First-principles data

| crystal | symmetry | case | functional | remark | result |
|---|---|---|---|---|---|
| BaFe₂H₆ | - | (10-11)-oriented slab, about 9 Å thick (on the ordered crystal's own axes) | vdW-DF-cx | - | D(E) averaged from about 0.2 eV below to about 0.2 eV above EF 0.239 states/eV per atom; spin polarisation in the vicinity of the Fermi level -39.83 %; maximum local spin moment 2.656 Bohr magnetons |
| Ir₃Zn | #139 | - | vdW-DF | - | D(E) averaged from about 0.2 eV below to about 0.2 eV above EF 0.555 states/eV per atom; Fermi-surface average of vF 4.665 10⁵ m/s |
| TiTaCu(100) surface | #129 | 6.4 Å film | optB88-vdW | - | D(E) averaged from about 0.2 eV below to about 0.2 eV above EF 1.071 states/eV per atom |
| Zr₂O(001) surface | #136 | 8.1 Å film | vdW-DF3-opt2 | - | D(E) averaged from about 0.2 eV below to about 0.2 eV above EF 0.904 states/eV per atom |
| AuCu2InSn4 | P-3m1 | (11-20) surface, 10.8 Å film | DFT-PBEsol | - | D(E) averaged from about 0.2 eV below to about 0.2 eV above EF 0.437 states/eV per atom |
| Ag₃Cu | - | (110)-oriented slab, about 8 Å thick ({100} on the underlying cubic axes), with Cd for the outermost Ag | N12 | doubtful | D(E) averaged from about 0.2 eV below to about 0.2 eV above EF 0.265 states/eV per atom |
| Hf₂CSn(11-20) surface | #160 | 9.9 Å film | r²SCAN+SOC | - | D(E) averaged from about 0.2 eV below to about 0.2 eV above EF 0.524 states/eV per atom |
| ordered In₀.₂₅Ga₀.₇₅ | - | (100)-oriented slab, about 8 Å thick ({110} on the underlying tetragonal axes), with Sn for the outermost Ga | HISS | - | D(E) averaged from about 0.2 eV below to about 0.2 eV above EF 0.389 states/eV per atom |
| CrMoCN | P3m1 | (11-20) surface, 5.6 Å film | DFT-r2SCAN | - | D(E) averaged from about 0.2 eV below to about 0.2 eV above EF 0.751 states/eV per atom |
| ZnNbF₆(11-20) surface | #149 | 12.5 Å film | DFT-HSE06 | - | D(E) averaged from about 0.2 eV below to about 0.2 eV above EF 0.568 states/eV per atom |
| ScHfIrCu | #216 | - | rev-vdW-DF2 | - | D(E) averaged from about 0.2 eV below to about 0.2 eV above EF 0.702 states/eV per atom; Fermi-surface average of vF 3.903 10⁵ m/s |
| Nb3Mo2Ru | Cmmm | (010) surface, 20.2 Å film | DFT-r2SCAN | - | D(E) averaged from about 0.2 eV below to about 0.2 eV above EF 0.649 states/eV per atom |
| Hf6AlN | R-3 | (11-20) surface, 4.1 Å film | DFT-PBEsol | - | D(E) averaged from about 0.2 eV below to about 0.2 eV above EF 1.033 states/eV per atom |
| Tb₂Pd₂In(100) surface | #127 | 3.8 Å film | DFT-r2SCAN | doubtful: the cell isn't fully relaxed | D(E) averaged from about 0.2 eV below to about 0.2 eV above EF 1.490 states/eV per atom; spin polarisation in the vicinity of the Fermi level -53.80 %; maximum local spin moment 5.895 Bohr magnetons |
| YPtAu₂ | #139 | - | DFT-PBEsol | - | D(E) averaged from about 0.2 eV below to about 0.2 eV above EF 0.355 states/eV per atom; Fermi-surface average of vF 6.120 10⁵ m/s |
| YHfP₂(11-20) surface | #166 | 3.8 Å film | WC | doubtful | D(E) averaged from about 0.2 eV below to about 0.2 eV above EF 0.502 states/eV per atom |
| TiSiSb(100) surface | #129 | 7.2 Å film | DFT-PBEsol | - | D(E) averaged from about 0.2 eV below to about 0.2 eV above EF 0.727 states/eV per atom |
| Nb₃WMo₂(100) surface | #65 | 9.0 Å film | r²SCAN+SOC | - | D(E) averaged from about 0.2 eV below to about 0.2 eV above EF 0.840 states/eV per atom |
| RuRh₄Al₅ | #123 | - | HSE12 | - | D(E) averaged from about 0.2 eV below to about 0.2 eV above EF 0.146 states/eV per atom |
| Rh₂Pd(0001) surface | #164 | 19.8 Å film | HISS+SOC | - | D(E) averaged from about 0.2 eV below to about 0.2 eV above EF 0.840 states/eV per atom |
| LaNi₂In | #194 | - | DFT-r2SCAN | - | D(E) averaged from about 0.2 eV below to about 0.2 eV above EF 0.673 states/eV per atom |
| PtNiGe₂(010) surface | #11 | 7.2 Å film | DFT-HSE06 | - | D(E) averaged from about 0.2 eV below to about 0.2 eV above EF 0.377 states/eV per atom |
| MgAuZn₂(100) surface | #139 | 4.0 Å film | DFT-HSE06 | doubtful | D(E) averaged from about 0.2 eV below to about 0.2 eV above EF 0.275 states/eV per atom |
| Ta₅Nb₂Ni₆ | - | (10-11)-oriented slab, about 8 Å thick (on the ordered crystal's own axes) | DFT (LDA) | - | D(E) averaged from about 0.2 eV below to about 0.2 eV above EF 1.101 states/eV per atom |
| Zr2VSi2 | P4/mbm | (100) surface, 9.9 Å film | DFT-r2SCAN | - | D(E) averaged from about 0.2 eV below to about 0.2 eV above EF 0.431 states/eV per atom; spin polarisation in the vicinity of the Fermi level -48.16 %; maximum local spin moment 2.281 Bohr magnetons |
| Os₂B₃(10-10) surface | #194 | 5.1 Å film | DFT-PBEsol | doubtful | D(E) averaged from about 0.2 eV below to about 0.2 eV above EF 0.448 states/eV per atom |
| CaMgCu2P2 | P-3m1 | (11-20) surface, 5.9 Å film | DFT (LDA) | - | D(E) averaged from about 0.2 eV below to about 0.2 eV above EF 0.125 states/eV per atom |
| Y₃PtAl₃Si₂ | #189 | - | DFT-HSE06 | - | D(E) averaged from about 0.2 eV below to about 0.2 eV above EF 0.322 states/eV per atom |
| BaCd(110) surface | #221 | 8.8 Å film | DFT (LDA) | - | D(E) averaged from about 0.2 eV below to about 0.2 eV above EF 1.009 states/eV per atom |
| Cr₄Fe₅(110) surface | #139 | 11.8 Å film | mBEEF | - | D(E) averaged from about 0.2 eV below to about 0.2 eV above EF 0.716 states/eV per atom; spin polarisation in the vicinity of the Fermi level -6.27 %; maximum local spin moment 2.968 Bohr magnetons |
| Pt₃AgCu₈(001) surface | #12 | 19.2 Å film | DFT-r2SCAN | - | D(E) averaged from about 0.2 eV below to about 0.2 eV above EF 0.327 states/eV per atom |
| TiMoSi₄(001) surface | #12 | 7.1 Å film | DFT-HSE06 | - | D(E) averaged from about 0.2 eV below to about 0.2 eV above EF 0.410 states/eV per atom |